r²SCAN-D4//ωB97X-D3(BJ) run on gas-phase reaction CoCp(CO)2 + Si(OH)4 → Co(OSi(OH)3)(CO)2 + CpH, second reactant: a molecular model of a silanol, in a model with no Si-H; surface modeled: silica (remark: not checked against measurements; the new group bends back onto the metal, which a surface may not allow) finished: enthalpy change of the reaction at 298 K = 134.0 kJ/mol
CCSD(T)//PBE0-D3(BJ) run on gas-phase reaction RhCl(PF3)2 → Rh(PF3)2 + Cl (remark: not checked against measurements) finished: reaction enthalpy ΔrH at T = 298 K = 365.1 kJ/mol